H-covered Pt(111) at a coverage of 30.0 H atoms/nm², starting from the clean surface, 0.80 nm² cell by r2SCAN+rVV10 (remark: a rebuilt layer, which a real surface needn't reach; r2SCAN+rVV10's magnetism here may be an artefact; this method missed its lab check on level shifts) => E$_{vac}$ − E$_{F}$ 5.07 eV, change in surface work function compared with the surface before modification -0.73 eV